Simulation summary

compound & space group & functional & shortest distance from C to its first shell of neighbours [Å] & longest distance from C to its first shell of neighbours [Å] \\
\hline
C6H12 & P21/c, no. 14 & HSE06+D3 & 1.090 & 1.098 \\
C6H5NO3 & P21/m & HSE06+D3 & 1.078 & 1.498 \\
C & C2/m, no. 12 & r2SCAN meta-GGA & 1.519 & 1.586 \\
C6H8N2O2 & P21/c, no. 14 & HSE06+D3 & 1.082 & 1.476 \\